PBEsol gives In5P3As2 (I-4m2) a modulus of rigidity (Hill average) of 29.81 GPa, a Hill-averaged Young's modulus of 77.07 GPa, a single-crystal elastic constant C11 of 108.7 GPa, a single-crystal elastic constant C12 of 28.32 GPa and a single-crystal elastic constant C13 of 49.00 GPa.
HISS gives cubic Ba₂O₆ScSn (Fm-3m, no. 225) a calculated VBM–CBM gap of 0.00 eV.
PET-OMAD-S (machine-learned potential) predicts that TiCuB (Cmcm) has a heat of formation of -0.64 eV/atom.
r2SCAN predicts that tetragonal C₂SiTa₂Zr (I4mm, no. 107) has a mean atomic volume of 14.3 Å3/atom.
optB86b-vdW gives tetragonal CoMn₃Sn₈ (P422, no. 89) (remark: doubtful: it includes the strain energy of another functional's geometry) a heat of formation of 0.00 eV/atom.
AM05 gives Rb2YScSe4 (P2/m) (remark: doubtful) a conduction-band effective mass of 0.64 mₑ.
PBEsol predicts that A15 IrV₃ (uniaxial strain ε = -1.5% along [001]) has a calculated VBM–CBM gap of 0.00 eV. In the lab, unstrained IrV3 (A15, Pm-3n) shows a band gap of 0 eV (a metal, no gap).
HISS gives rhombohedral Mg₂Pb₂S₅Sn (R3m, no. 160) a calculated direct gap E_g,dir of 1.446 eV.